Within rev-vdW-DF2, Ni(C$_{2}$H$_{5}$)Cl/NiAl(100) (Al-terminated) is found to have a d$_{min}$(Ni–Al), adsorbate Ni to surface Al of 2.37 Å, a nearest-neighbor distance from adsorbate Ni to surface Ni of 2.72 Å, a d$_{min}$(C–Al), adsorbate C to surface Al of 2.10 Å, a d$_{min}$(Cl–Al), adsorbate Cl to surface Al of 2.29 Å, an adsorbate Ni–C bond length of 2.22 Å and a longest C-H bond length in the adsorbate of 1.13 Å.